Calculated properties

Task: estimate the PBEsol on r2SCAN geometries result for Na hopping between interstitial positions in Ti2AlC in P63/mmc (remark: not checked against measurements).
Answer: Em in the (001) plane 0.18 eV, Em (3D), upper bound 7.46 eV and solution energy at the highest saddle point, relative to bulk Na 3.73 eV

Task: estimate the r2SCAN+rVV10 result for substitutional point defect Hf_B in an unsupported h-BN monolayer (remark: depends on the cell's size; the electrons may not be bound; such values missed their lab check).
Answer: acceptor level (0/−1) above Ev 5.12 eV and CTL (0/-1) w.r.t. vacuum -0.92 eV

Task: estimate the HSE result for an O–Ga defect pair (OAs–GaAs) in gallium arsenide (charge 0, spin 1/2, about C1 symmetry, nucleus: Ga with 3 As at 2.44 to 2.49 Å and 1 Ga at 2.50 Å, 2.5 Å from the atom with the most spin) (remark: the isotropic part lacks core polarization).
Answer: principal value of A(⁶⁹Ga) closest to zero 406 MHz, intermediate-magnitude principal value of the ⁶⁹Ga hyperfine tensor 409 MHz and gallium-69 hyperfine parameter along the principal axis of strongest coupling 588 MHz

Task: estimate the harmonic transition-state theory on RPBE//rev-vdW-DF2 result for the surface reaction HCOOH(ads) → HCOO(ads) + H(ads) on Ir(111) precovered with 1.2 ethylcyclopentadienyl groups per nm² (1.61 nm² cell) (remark: the reactant is unbound in this method, so this means little).
Answer: base-10 logarithm of the forward reaction rate constant in s⁻¹ at 200 °C 12.1, base-10 logarithm of the forward reaction rate constant in s⁻¹ at 300 °C 12.3 and base-10 logarithm of the forward reaction rate constant in s⁻¹ at 400 °C 12.4

Task: estimate the r²SCAN result for an O atom (bonded to 2 In and 1 Zn; to 3 In and 1 Zn without the defect; 2.42 Å from the defect) at an O vacancy (charge +2; the missing O was bonded to 3 In and 1 Zn; nearest metals In at 2.0 Å, Zn at 2.2 Å, In at 2.4 Å, In at 2.5 Å and In at 3.5 Å) in amorphous In-Zn oxide (In:Zn = 1:1) (remark: not checked against measurements; a learned potential made the glass; without the cell's charged background, about 0.2 eV higher per unit of positive charge; with the core hole its sign may differ).
Answer: initial-state oxygen 1s core-electron binding energy minus its mean value in the film without defects -0.08 eV and O 1s BE shift (initial state only, same atom, defective minus pristine) 0.14 eV

Task: estimate the r2SCAN+rVV10 result for a wurtzite AlN(0001) thin film sandwiched between TaC(110) electrodes under short-circuit conditions (8 cation planes thick, rock-salt TaC strained to fit the film, abrupt single-domain model, planes counted from the interface that the polarization points away from) (remark: not checked against measurements; an electrode reconstructed).
Answer: N(EF) in cation plane 1 0.0042 per eV per cation, N(EF) in cation plane 2 0.00044 per eV per cation, N(EF) in cation plane 3 4.5e-05 per eV per cation, N(EF) in cation plane 4 8.1e-06 per eV per cation, N(EF) in cation plane 5 4.6e-05 per eV per cation and N(EF) in cation plane 6 0.00029 per eV per cation

Task: estimate the RPBE on rescaled r2SCAN geometries result for a freestanding [100]-oriented nanowire, 0.45 nm in diameter, of ditantalum silicide in I4/mcm (6 atoms per repeat, as Ta4Si2) (remark: this method missed its lab check on elements' work functions).
Answer: workfunction ϕ 3.74 eV

Task: estimate the GGA-PBEsol result for the band of the C-H stretch of CH2 bonded to C and N (mixed with the symmetric C-H stretch of CH3 bonded to N; the lower in wavenumber of 2 such; 2 modes per cell) at the reacting site before the step N-Hf(NH2)(NEtMe)2* + NH3 → N-Hf(NH2)2(NEtMe)* + HNEtMe (earlier: Hf(NEtMe)4 binds at N-H and loses NEtMe as HNEtMe, then NH3 replaces the grafted group's NEtMe with NH2, releasing HNEtMe) on (0001) face of beta-Si3N4 carrying 6.0 NH2 sites and 6.0 NH sites per nm² (1.5 nm² cell) (remark: such values missed their lab check in r2SCAN+rVV10).
Answer: intensity-weighted centroid of the harmonic frequencies 2832 cm^-1

Q: What does rev-vdW-DF2 give for Mg_5 cluster on hydroxylated α-Al2O3(0001) with 15.3 bridging OH groups per nm² (lowest form found, unreacted with the surface) (remark: the same calculation in r2SCAN+rVV10 missed its lab check)?
A: The Eb/n relative to isolated adatoms (positive = attractive) is 0.26 eV, the E/atom above the bulk metal is 0.70 eV, the average energy per atom needed to remove all atoms of the cluster from the surface to vacuum as free atoms is 0.68 eV and the reaction energy for dissociation into adsorbed fragments of 3 and 2 atoms is 0.91 eV.

Q: What does r2SCAN+rVV10 give for a shorted capacitor of wurtzite Al0.67Sc0.33N (0001) between Ti-ended TiN(111) electrodes (8 cation planes thick, ordered alloy with zigzag chains of the rarer cation, rock-salt TiN strained to fit the film, abrupt single-domain model, with W in place of the metal of the electrode's first plane at its top interface, polarized away from the top interface, at the interface that the polarization points away from) (remark: not checked against measurements; the electrode is strained by up to 5.6%; an electrode reconstructed)?
A: The area-normalised count of contacts from film nitrogen to electrode tungsten is 25.3 per nm², the shortest N(film)–W(electrode) distance is 2.26 Å, the mean contact distance d(N_film–W_electrode) is 2.33 Å, the area-normalised count of contacts from film aluminum to electrode tungsten is 14.5 per nm², the shortest Al(film)–W(electrode) distance is 2.64 Å and the mean contact distance d(Al_film–W_electrode) is 2.85 Å.

Q: What does PBEsol on r2SCAN geometries give for a Cd substitutional on C (CdC) in dimolybdenum carbide in Pbcn (rich limits set by the pure elements or spontaneous vacancies, ignoring other compounds) (remark: not checked against measurements)?
A: The defect formation energy of dissolved Cd, Mo-rich chemical potentials, bulk Cd reference is 7.37 eV and the defect formation energy of dissolved Cd, C-rich chemical potentials, bulk Cd reference is 7.98 eV.

Task: estimate the transition-state theory on rev-vdW-DF2 on r2SCAN+rVV10 geometries result for a free-standing graphene membrane with a 21.8° 5-7 tilt grain boundary and one Si atom (remark: not checked against measurements; bonds of the sheet break open; a lower site may be missing; the atom probably desorbs more easily than it passes; rough, by a factor of ten or more; no tunnelling).
Answer: log10 of the jump frequency in s⁻¹ from the landing site over the through-membrane barrier at 25 °C -53.3 and log10 of the jump frequency in s⁻¹ from the landing site over the through-membrane barrier at 400 °C -16.9

Task: estimate the HSE result for a Ti–Hf defect pair (TiAl–HfAl) in aluminum nitride (charge 0, spin 1, about C1 symmetry, nucleus: N with 3 Al at 1.88 to 1.90 Å and 1 Hf at 2.09 Å, 4.8 Å from the atom with the most spin).
Answer: PAW-sphere p spin population of the atom 0.013 electrons

Q: What does transition-state theory on RPBE with PBEsol's prefactor give for a S monomer on W(211) (remark: the same calculation in r2SCAN+rVV10 missed its lab check on barriers)?
A: The k_hop per path along the easiest direction (T = 25 °C) is 430000 s⁻¹, the k_hop per path along the easiest direction (T = 100 °C) is 1.2e+07 s⁻¹, the k_hop per path along the easiest direction (T = 250 °C) is 5.2e+08 s⁻¹ and the k_hop per path along the easiest direction (T = 400 °C) is 4.2e+09 s⁻¹.

Q: What does r²SCAN give for GaAs (F-43m) with Sn on 1.56% of the As sites (3.4×10²⁰ cm⁻³) (periodic array of neutral dopants, at the undoped r2SCAN lattice, site symmetry -43m) (remark: not checked against measurements)?
A: The average Sn nearest-neighbor distance is 2.551 Å, the Sn off-center displacement is 0.00 Å and the average first-shell distance around the replaced atom in the undoped lattice is 2.454 Å.

Task: estimate the ωB97X-D3(BJ) result for the reactant complex of the gas-phase ligand exchange AlH(CH3CH(CH3)O)(CH3) + BH3 → AlH2(CH3CH(CH3)O) + BH2CH3 (singlet).
Answer: Al-C bond length (bond that breaks during the reaction) 1.93 Å, Mayer bond order of the reaction's scissile Al–C bond 1.16, B-H bond length (bond that breaks during the reaction) 1.28 Å, Mayer bond order of the reaction's scissile B–H bond 0.55, d(Al–H) for the bond formed by the reaction 1.77 Å and Mayer bond order of the Al–H bond formed in the reaction 0.40

Task: estimate the r²SCAN result for Rh diffusion by exchange with a vacancy in titanium disilicide in Cmcm (on Ti's site, paired with a vacancy of Ti, axes a < c < b) (remark: not checked against measurements).
Answer: vacancy–solute binding energy, positive for attraction 0.11 eV

Q: What does ωB97M-V/SMD//B3LYP-D4 give for the aqueous cleavage of the Si-N bond of Si(NHSiH3)2(NH2)-NH2 (a cluster model of silicon nitride) by HO2⁻ (keeping its O-O bond) (3 further explicit waters, etchant at 1 mol/L, associative path) (remark: this method missed its lab check)?
A: The Gibbs free energy of association of the separated reactants into the reactant complex at 25 °C is 22.1 kJ mol⁻¹, the ΔG of TS1 for Si-O bond formation at 25 °C with respect to the separate reactants is 37.1 kJ mol⁻¹, the free-energy difference at 25 °C (first intermediate, an adduct, minus separated reactants) is 23.9 kJ mol⁻¹, the free energy of the hydrogen-transfer transition state TS2 with respect to the isolated reactants at 25 °C is 36.6 kJ mol⁻¹, the Gibbs free energy of the second intermediate (adduct) relative to the separated reactants at 25 °C is 12.2 kJ mol⁻¹ and the G_rel of the 3rd intermediate (adduct, T = 25 °C, zero at isolated reactants) is 18.6 kJ mol⁻¹.

Q: What does r2SCAN+rVV10 on rescaled r2SCAN geometries give for one Ar atom captured by the Si monovacancy in titanium monosilicide in Pnma (Ar next to 5 Ti and 2 Si) (remark: not checked against measurements; the small cell strains the interstitial, raising its energy)?
A: The vacancy trapping energy of interstitial argon neglecting zero-point energy (positive when trapping is favorable) is 6.04 eV and the Eb(Ar–vacancy) for interstitial Ar (positive = bound, incl. r²SCAN ZPE) is 6.05 eV.

Task: estimate the r2SCAN molecular dynamics result for the recoil ejection of Br from the surface of (110)-oriented aluminum with 1.1 × 10¹⁴ bromine atoms/cm² added to its bare surface (kick along the outward normal to the Br atom, which has 1 Br-Al bond to the surface and is outermost, 0.90 nm² cell at 0 K, one trajectory after a recoil of 3.392 eV, the departing fragment being the kicked atoms with any ligands that hung on them, less any that have broken away).
Answer: drag-back force on the escaping fragment at 21.43 fs 1.80 eV/Å, drag-back force on the escaping fragment at 40.32 fs 1.80 eV/Å, drag-back force on the escaping fragment at 67.59 fs 1.87 eV/Å, drag-back force on the escaping fragment at 121.31 fs -3.09 eV/Å, drag-back force on the escaping fragment at 156.3 fs 1.55 eV/Å and drag-back force on the escaping fragment at 210.84 fs 1.88 eV/Å

Q: What does r²SCAN give for a H–Mg defect pair (H_i–Mg_Hf) in ordered Hf0.5Zr0.5O2 in Pc (net spin 1 μB at charge 0 and 0 μB at charge -1, in a metastable form at charge -1) (remark: one charge is never the lowest (negative U); this method missed its lab check)?
A: The acceptor level (0/−1) above Ev is 0.30 eV and the acceptor level (0/−1) below Ec is 4.17 eV.

Q: What does HSE give for interstitial H near SiO2 on Si-strained Si0.5Ge0.5(001) (0.9 Å into the amorphous SiO2 from interface 2, bonded to 1 O at charge +1, bonded to 1 Si at charge -1) (remark: one site in one model; shallow levels aren't counted; its rebonding leaves an atom further out short of a bond)?
A: The equilibrium charge state with EF = E_VBM of Si0.5Ge0.5 is 1 e and the q(EF = E_CBM), Si0.5Ge0.5 is -1 e.

Task: estimate the HSE06-D3(BJ) on r2SCAN+rVV10 geometries result for one F atom interacting with a free-standing 1H-WS2 monolayer containing one V_S on its top face (at the transition state for passing through) (remark: bonds of the sheet break open).
Answer: M_tot (spin) 1 Bohr magnetons and calculated Eg at Γ (80-atom periodic sheet) 0.55 eV

Task: estimate the RPBE on rescaled rev-vdW-DF2 geometries result for one platinum atom incorporated on the nickel sublattice of NiSi at 3.3 Å below the Ni/Si-terminated (010) face (axes b < a < c) (remark: the same calculation in rev-vdW-DF2 missed its lab check on pure metals).
Answer: E_sub (Pt from Pt(s), Ni to FM Ni(s)) -0.27 eV and seg. energy (ref. like site at depth 5.0 Å, negative favors this site) -0.01 eV